Simulation summary

Q: What does a collision-limit estimate on CCSD(T)//PBE0-D3(BJ) give for the gas-phase reaction SeCl(OtBu) → SeCl + OtBu (remark: not checked against measurements)?
A: The log10 of an upper bound on the high-pressure rate constant in s⁻¹ (200 °C) is -8.1, the log10 of an upper bound on the high-pressure rate constant in s⁻¹ (300 °C) is -3.4 and the log10 of an upper bound on the high-pressure rate constant in s⁻¹ (400 °C) is -0.2.

Task: estimate the optB88-vdW//r²SCAN+rVV10 result for the reaction [S]* + HfCp2Me2 → Me* + [S]Hf(C5H5)2Me* (HfCp2Me2 = bis(cyclopentadienyl)dimethylhafnium) at a full inhibitor layer of butanethiol (bound by BuSH → C4H9* + S* + ½ H2; 2.7 per nm²) on bare tungsten(110) (1.48 nm² cell) (remark: not checked against measurements).
Answer: reaction energy (from the separated reactants to the adsorbed products) 0.37 eV